Computed values

Q: What does MACE-MPA-0 (machine-learned potential) give for MgRhCu2 (space group I4/mmm) (remark: doubtful: it relaxed to a cell whose proportions differ from the given one's by over 8%)?
A: The elastic stiffness coefficient c44 is 71.03 GPa, the polycrystalline Poisson's ratio ν (Hill average) is 0.334, the polycrystalline longitudinal sound velocity is 4.780 km s⁻¹, the speed of sound (shear waves, polycrystal) is 2.386 km s⁻¹ and the θ_D^el is 332.2 K.